compound, system, theory, average bond distance between Ru and the carboxyl O of the ligand [Å], d_avg(Ru–OH₂) [Å], number of solute–outer water hydrogen bonds with the solute as donor, number of solute–outer water hydrogen bonds with the solute as acceptor
aqueous [Ru(C₃H₂O₄)₂(H₂O)₂]²⁻ ion, "octahedral, singlet, ligand bound by 4 carboxyl O; ligand, in any protonation state: malonate", B3LYP-D4/C-PCM with 12 explicit outer waters, 2.091, 2.164, 3, 10